First-principles data

ordered AlP0.2Sb0.8 (No. 82), external pressure of 1.5 GPa / SCAN / calculated band-gap energy: 1.37 eV
La2TaNbO8 (C2), -1.6% biaxial strain in the (100) plane / PBEsol (remark: doubtful) / hole effective mass (harmonic mean over directions): 2.468 m_e